DFT results

crystal & symmetry & case & theory & result \\
\hline
MoWN$_2$ & Imm2 & - & r2SCAN & maximum distance from Mo to its first-shell neighbors 2.211 Å \\
Mo5B6 & Cmmm & +1.5% biaxial strain in the (001) plane & PBEsol & maximum distance from Mo to its first-shell neighbors 2.550 Å; strain perpendicular to the (001) plane -1.059 % \\
Mo$_4$WAs$_3$P$_2$ & Cm & biaxial ε$_∥$ = -2%, (010) plane & PBE & maximum distance from Mo to its first-shell neighbors 2.549 Å; strain perpendicular to the (010) plane 1.955 % \\
Mo$_2$NbTaP$_4$ & Imm2 & biaxial ε$_∥$ = -0.8%, (100) plane & PBE & maximum distance from Mo to its first-shell neighbors 2.466 Å; strain perpendicular to the (100) plane 0.746 % \\
MoReO$_6$ & Pmm2 & under uniaxial strain of -4.5% in the [010] direction & PBEsol & maximum distance from Mo to its first-shell neighbors 2.151 Å; average transverse strain 1.196 % \\
MoWV$_2$S$_8$ & Pmm2 & biaxial ε$_∥$ = +1.5%, (010) plane & PBE+D3(BJ) & maximum distance from Mo to its first-shell neighbors 2.397 Å; strain perpendicular to the (010) plane -0.754 % \\
MoW$_2$Si$_6$ & C222 & biaxial ε$_∥$ = +0.8%, (100) plane & r2SCAN & maximum distance from Mo to its first-shell neighbors 2.699 Å; strain perpendicular to the (100) plane -0.375 % \\
TiMoCSn & Pmm2 & at 3 GPa & PBEsol & maximum distance from Mo to its first-shell neighbors 1.961 Å; change in cell volume -2.990 % \\
W$_2$MoO$_9$ & Cmmm & under uniaxial strain of +1.5% in the [001] direction & r2SCAN & maximum distance from Mo to its first-shell neighbors 1.926 Å; average transverse strain -0.108 % \\
ReMo$_3$S$_8$ & Pmm2 & biaxial ε$_∥$ = -1.5%, (010) plane & PBE+D3(BJ) & maximum distance from Mo to its first-shell neighbors 2.428 Å; strain perpendicular to the (010) plane 0.671 % \\
MoW$_4$ & C2/m & biaxial ε$_∥$ = +1.6%, (100) plane & PBEsol & maximum distance from Mo to its first-shell neighbors 2.780 Å; strain perpendicular to the (100) plane -1.279 % \\
Mo$_3$WTe$_8$ & Pmm2 & biaxial ε$_∥$ = +1.6%, (010) plane & rev-vdW-DF2 & maximum distance from Mo to its first-shell neighbors 2.745 Å; strain perpendicular to the (010) plane -0.824 % \\
MoWSn$_2$Se$_8$ & Imm2 & - & r2SCAN+rVV10 & maximum distance from Mo to its first-shell neighbors 2.603 Å \\
MoW3S8 & Imm2 & +1.2% uniaxial strain along [001] & PBE+D3(BJ) & maximum distance from Mo to its first-shell neighbors 2.417 Å; average transverse strain -0.200 % \\
Mo$_3$ZrTe$_8$ & Pm & external pressure of 1 GPa & rVV10 & maximum distance from Mo to its first-shell neighbors 3.089 Å; change in cell volume -2.310 % \\
MoW$_2$Nb & Pm & under uniaxial strain of +1.5% in the [100] direction & r2SCAN & maximum distance from Mo to its first-shell neighbors 2.805 Å; average transverse strain -0.511 % \\